Calculated properties

* Si(001) surface covered with SiO2, Si dangling bond (backed by three Si, a centre of the Pb family) near the interface, 0.9 Å into the Si from interface 1, total charge 0, reaction: Si-F + H2O → Si-OH + HF: r2SCAN (remark: one path at one site in one model; the reactants have a lower arrangement; the products have a lower arrangement; only H's modes are counted, with one too many at the saddle; not checked against measurements) zero-point vibrational energy (ZPVE) correction to the forward barrier height, with H -0.101 eV, ZPE correction to the forward barrier (D) -0.071 eV, ΔZPE of the reverse barrier with hydrogen -0.075 eV, ZPVE correction to the reverse reaction barrier with D -0.053 eV, ΔZPE of reaction for H -0.026 eV, ZPE correction to ΔE_rxn with D in place of H -0.018 eV
* O vacancy near the interface of SiO2 on a Si0.75Ge0.25(001) layer strained to the Si lattice, 0.1 Å into the amorphous SiO2 from interface 1, total charge 0, reaction: Si-Si + NH3 → Si-NH2 + H-Si: r2SCAN (remark: one path at one site in one model; the bonds that change differ from those named; only H's modes are counted, with one too many at the saddle; not checked against measurements) zero-point vibrational energy (ZPVE) correction to the forward barrier height, with H -0.090 eV, ZPE correction to the forward barrier (D) -0.064 eV, ΔZPE of the reverse barrier with hydrogen 0.018 eV, ZPVE correction to the reverse reaction barrier with D 0.013 eV, ΔZPE of reaction for H -0.108 eV, ZPE correction to ΔE_rxn with D in place of H -0.076 eV
* In dangling bond with two P and one O back bonds near the interface between HfO2 and In-terminated InP(001), 0.9 Å into the InP from interface 2, the lower cation-terminated (001) face of InP against HfO2, total charge 0, reaction: among the atoms of In• + H2O, a step that breaks In-P and O-H and forms In-H and Hf-O: r2SCAN (remark: one path at one site in one model; a more direct path may be much lower; the products have a lower arrangement; only H's modes are counted; not checked against measurements) zero-point vibrational energy (ZPVE) correction to the forward barrier height, with H -0.204 eV, ZPE correction to the forward barrier (D) -0.144 eV, ΔZPE of the reverse barrier with hydrogen -0.034 eV, ZPVE correction to the reverse reaction barrier with D -0.024 eV, ΔZPE of reaction for H -0.170 eV, ZPE correction to ΔE_rxn with D in place of H -0.120 eV
* N DB with three Al back bonds near the Al2O3/(0001) Al0.25Ga0.75N interface, 1.1 Å into the Al0.25Ga0.75N from interface 2, the N face, (000-1), of Al0.25Ga0.75N against Al2O3, total charge 0, reaction: N-H + H′2 → N-H′ + HH′: r2SCAN (remark: one path at one site in one model; only H's modes are counted; not checked against measurements) zero-point vibrational energy (ZPVE) correction to the forward barrier height, with H -0.118 eV, ZPE correction to the forward barrier (D) -0.083 eV, ΔZPE of the reverse barrier with hydrogen -0.118 eV, ZPVE correction to the reverse reaction barrier with D -0.083 eV, ΔZPE of reaction for H 0.000 eV, ZPE correction to ΔE_rxn with D in place of H 0.000 eV
* Ge dangling bond, two Ge and one Si backbonds, near the SiO2/Si0.25Ge0.75(001) interface with relaxed Si0.25Ge0.75, 0.5 Å into the Si0.25Ge0.75 from interface 2, total charge -1, reaction: Ge-H + H in a bond of the channel → bare Ge + H2: r2SCAN (remark: one path at one site in one model; the bonds that change differ from those named; the products have a lower arrangement; only H's modes are counted, with one too many at the saddle; the same calculation in HSE06 missed its lab check) zero-point vibrational energy (ZPVE) correction to the forward barrier height, with H -0.035 eV, ZPE correction to the forward barrier (D) -0.025 eV, ΔZPE of the reverse barrier with hydrogen -0.039 eV, ZPVE correction to the reverse reaction barrier with D -0.028 eV, ΔZPE of reaction for H 0.004 eV, ZPE correction to ΔE_rxn with D in place of H 0.003 eV
* regular hafnium–oxygen bond near the interface of amorphous HfO2 deposited on amorphous SiO2 (model 2), 0.9 Å into the amorphous HfO2 from interface 1, total charge 0, reaction: among the atoms of Hf-O + H2, a step that breaks Hf-O and H-H and forms Hf-O, Hf-H, Hf-O and O-H: r2SCAN (remark: one path at one site in one model; a more direct path may be much lower; may include a change elsewhere in the stack; the end differs between HSE06 and r2SCAN; only H's modes are counted; not checked against measurements) zero-point vibrational energy (ZPVE) correction to the forward barrier height, with H 0.003 eV, ZPE correction to the forward barrier (D) 0.002 eV, ΔZPE of the reverse barrier with hydrogen -0.031 eV, ZPVE correction to the reverse reaction barrier with D -0.022 eV, ΔZPE of reaction for H 0.034 eV, ZPE correction to ΔE_rxn with D in place of H 0.024 eV
* a Si dangling bond (backed by two Si and one O) near the interface of Al2O3 on Si(001), 0.6 Å into the Si from interface 2, the lower (001) face of Si against Al2O3, total charge 0, reaction: Si• + HF → Si-F + H: r2SCAN (remark: one path at one site in one model; the released atom ends up bonded, not free; an end point may not be fully relaxed; more than one step, with one saddle converged; the path dips below its start; only H's modes are counted; not checked against measurements) zero-point vibrational energy (ZPVE) correction to the forward barrier height, with H -0.239 eV, ZPE correction to the forward barrier (D) -0.169 eV, ΔZPE of the reverse barrier with hydrogen -0.112 eV, ZPVE correction to the reverse reaction barrier with D -0.080 eV, ΔZPE of reaction for H -0.126 eV, ZPE correction to ΔE_rxn with D in place of H -0.089 eV
* Ru(CO)5(a) → Ru(CO)4(a) + CO(a) on the ruthenium (0001) surface: rev-vdW-DF2 (remark: it probably has a faster way to split) zero-point vibrational energy correction to the forward reaction barrier -0.01 eV